DFT results

crystal & case & functional & remark & log₁₀ of the uptake-rate ratio of oxidized W to SiOCH at 250 °C & log₁₀ of the uptake-rate ratio of oxidized W to SiOCH at 350 °C \\
\hline
amorphous WO3 with 4.1 OH per nm² (a model of tungsten's native oxide) versus methylated amorphous SiO2 (a model of SiOCH), with 2.8 Si-CH3 and 1.4 OH per nm² & initial uptake of bis(ethylcyclopentadienyl)ruthenium after the inhibitor bis(dimethylamino)dimethylsilane (100 Pa; a layer with a one-molecule gap in each cell wherever it stays, which leaves SiOCH with none), precursor partial pressure 10 Pa & transition-state theory on r2SCAN+rVV10 (no better than guessing on published processes) & this method missed its lab check on sticking probabilities; first steps on ideal surfaces, not a film's selectivity; one patch of a glass that a learned potential made; the slab may have a lower form; this approach missed its lab check on selectivity; uptake on SiOCH may be too high; uptake on oxidised W is rough & 5.1 & 3.4 \\